rhombohedral lanthanum oxide fluoride, ion: F, by: vacancy | the learned potential PET-MAD (on structures that it relaxed and DFT didn't) | activation energy for F vacancy hopping (machine-learned force field) 0.35 eV | F vacancy migration barrier for 3D diffusion (machine-learning potential) 1.43 eV